First-principles data

Within r2SCAN+rVV10//rev-vdW-DF2, the reaction Ir(MeCp)(chd)(g) + 12 H2O(g) → Ir(s) + C6H6(g) + 6 CO2(g) + 33/2 H2(g) (chd: 1,3-cyclohexadiene) (remark: this method missed its lab check, putting depositions too far uphill) is found to have an electronic reaction energy of 6.02 eV, a reaction free energy with each gas at 1 bar (200 °C) of -2.41 eV, a reaction free energy with each gas at 1 bar (300 °C) of -3.56 eV and a reaction free energy with each gas at 1 bar (400 °C) of -4.75 eV.
Within rev-vdW-DF2, the reaction Pt(CH3)2(cod)(g) + 29 H2O2(g) → Pt(s) + 10 CO2(g) + 38 H2O(g) (cod: 1,5-cyclooctadiene) (remark: this method missed its lab check, putting depositions too far uphill) is found to have an electronic reaction energy of -89.86 eV, a reaction free energy with each gas at 1 bar (200 °C) of -102.26 eV, a reaction free energy with each gas at 1 bar (300 °C) of -104.71 eV and a reaction free energy with each gas at 1 bar (400 °C) of -107.09 eV.
Within rev-vdW-DF2, the reaction 2 RuH2(PF3)4(g) + 3 SiCl4(g) + 4 H2(g) → Ru2Si3(s) + 8 PF3(g) + 12 HCl(g) (remark: this method missed its lab check, putting depositions too far uphill) is found to have an electronic reaction energy of 10.12 eV, a reaction free energy with each gas at 1 bar (200 °C) of 1.37 eV, a reaction free energy with each gas at 1 bar (300 °C) of -0.33 eV and a reaction free energy with each gas at 1 bar (400 °C) of -2.00 eV.
Within rev-vdW-DF2, the reaction 1/2 [Cu(Me-amd)]2(g) + 1/2 Al(CH3)3(g) → Cu(s) + 1/2 Al(Me-amd)(CH3)2(g) + 1/2 HMe-amd(g) + 1/4 C2H4(g) (HMe-amd: N,N'-dimethylacetamidine, Me-amd: N,N'-dimethylacetamidinate) (remark: this method missed its lab check, putting depositions too far uphill) is found to have an electronic reaction energy of -1.09 eV, a reaction free energy with each gas at 1 bar (200 °C) of -1.29 eV, a reaction free energy with each gas at 1 bar (300 °C) of -1.34 eV and a reaction free energy with each gas at 1 bar (400 °C) of -1.38 eV.
Within RPBE//rev-vdW-DF2, the reaction WOCl<sub>4</sub>(g) + 2 H<sub>2</sub>O(g) → W(s) + 3/2 O<sub>2</sub>(g) + 4 HCl(g) (remark: this method missed its lab check, putting depositions too far uphill) is found to have an electronic reaction energy of 8.30 eV, a reaction free energy with each gas at 1 bar (200 °C) of 6.35 eV, a reaction free energy with each gas at 1 bar (300 °C) of 6.02 eV and a reaction free energy with each gas at 1 bar (400 °C) of 5.69 eV.
Within optB88-vdW//rev-vdW-DF2, the reaction Rh(Me-amd)(CO)2(g) → Rh(s) + CH3NC(CH3)NCH2(g) + 2 CO(g) + 1/2 H2(g) (Me-amd: N,N'-dimethylacetamidinate) (remark: this method missed its lab check, putting depositions too far uphill) is found to have an electronic reaction energy of 2.44 eV, a reaction free energy with each gas at 1 bar (200 °C) of 0.52 eV, a reaction free energy with each gas at 1 bar (300 °C) of 0.17 eV and a reaction free energy with each gas at 1 bar (400 °C) of -0.17 eV.
the reaction Ni(dmap)2(g) + 3 SiH2Cl2(g) → NiSi(s) + Hdmap(g) + CH3N(CH3)CH2C(CH3)O(g) + 2 SiHCl3(g) + 2 H2(g) (Hdmap: 1-dimethylamino-2-propanol, dmap: 1-dimethylamino-2-propoxide) was studied in r2SCAN+rVV10//rev-vdW-DF2 (remark: this method missed its lab check, putting depositions too far uphill), where its electronic reaction energy equals -0.86 eV, its reaction free energy with each gas at 1 bar (200 °C) equals -2.54 eV, its reaction free energy with each gas at 1 bar (300 °C) equals -2.85 eV and its reaction free energy with each gas at 1 bar (400 °C) equals -3.17 eV.
Within r2SCAN+rVV10//rev-vdW-DF2, the reaction 3 HfCpCl3(g) + 21/4 N2H4(g) → Hf3N4(s) + 3 CpH(g) + 3/2 H2(g) + 9/4 N2(g) + 9 HCl(g) + 2 NH3(g) (remark: this method missed its lab check, putting depositions too far uphill) is found to have an electronic reaction energy of 2.42 eV, a reaction free energy with each gas at 1 bar (200 °C) of -5.01 eV, a reaction free energy with each gas at 1 bar (300 °C) of -6.18 eV and a reaction free energy with each gas at 1 bar (400 °C) of -7.37 eV.
Within rev-vdW-DF2, the reaction Ti(CH3)2Cp2(g) + 10 SiH2Cl2(g) → TiSi(s) + CpH(g) + 2 SiHCl3(g) + 7 SiCl2(g) + 7 CH4(g) (remark: this method missed its lab check, putting depositions too far uphill) is found to have an electronic reaction energy of 2.47 eV, a reaction free energy with each gas at 1 bar (200 °C) of -1.14 eV, a reaction free energy with each gas at 1 bar (300 °C) of -2.01 eV and a reaction free energy with each gas at 1 bar (400 °C) of -2.87 eV.
the reaction Mo(PhMe)2(g) + 20 CH3CH(CH3)OH(g) → Mo(s) + 20 CH3C(CH3)O(g) + 14 CH4(g) was studied in optB88-vdW//rev-vdW-DF2 (remark: this method missed its lab check, putting depositions too far uphill), where its electronic reaction energy equals -1.23 eV, its reaction free energy with each gas at 1 bar (200 °C) equals -14.00 eV, its reaction free energy with each gas at 1 bar (300 °C) equals -16.26 eV and its reaction free energy with each gas at 1 bar (400 °C) equals -18.51 eV.
Within RPBE//rev-vdW-DF2, the reaction Ni(s) + Zn(C2H5)2(g) → NiZn(s) + 3/2 C(s) + 5/2 CH4(g) (remark: this method missed its lab check, putting depositions too far uphill) is found to have an electronic reaction energy of -2.32 eV, a reaction free energy with each gas at 1 bar (200 °C) of -3.06 eV, a reaction free energy with each gas at 1 bar (300 °C) of -3.20 eV and a reaction free energy with each gas at 1 bar (400 °C) of -3.33 eV.
the reaction 48/5 Ti5Si3(s) + Ti(N(CH3)2)2Cl2(g) → 36/5 Ti5Si4(s) + TiCl2(s) + 6 TiH2(s) + 4 TiC(s) + 2 TiN(s) was studied in rev-vdW-DF2 (remark: this method missed its lab check, putting depositions too far uphill), where its electronic reaction energy equals -14.68 eV, its reaction free energy with each gas at 1 bar (200 °C) equals -13.36 eV, its reaction free energy with each gas at 1 bar (300 °C) equals -12.89 eV and its reaction free energy with each gas at 1 bar (400 °C) equals -12.42 eV.